{"formula": "Sr3Pd2P4", "sg": "C2/m, no. 12", "xc": "r2SCAN", "colour parameter L*": 66, "a* value": 1, "b* value": -3, "C*_ab": 3}
{"formula": "Zr2NiPt", "sg": "P21/m", "xc": "r2SCAN", "colour parameter L*": 77, "a* value": 0.00, "b* value": 3, "C*_ab": 3}
{"formula": "Mo2CrSi", "sg": "P42/mmc, no. 131", "xc": "r2SCAN", "colour parameter L*": 82, "a* value": -2, "b* value": 4, "C*_ab": 5}
{"formula": "AgZn7Ga4", "sg": "P-3m1, no. 164", "xc": "r2SCAN", "colour parameter L*": 94, "a* value": 1, "b* value": 1, "C*_ab": 1}
{"formula": "Pd2ZrSi", "sg": "Cmcm, no. 63", "xc": "r2SCAN", "colour parameter L*": 78, "a* value": -2, "b* value": 2, "C*_ab": 3}
{"formula": "LaYAl2", "sg": "Amm2, no. 38", "xc": "r2SCAN", "colour parameter L*": 75, "a* value": 0.00, "b* value": -3, "C*_ab": 3}
{"formula": "Ag5Pb2O6", "sg": "P-31m", "xc": "r2SCAN", "colour parameter L*": 58, "a* value": -4, "b* value": 2, "C*_ab": 5}
{"formula": "Hf4ZrCu", "sg": "P4/mmm, no. 123", "xc": "r2SCAN", "colour parameter L*": 79, "a* value": 4, "b* value": 4, "C*_ab": 5}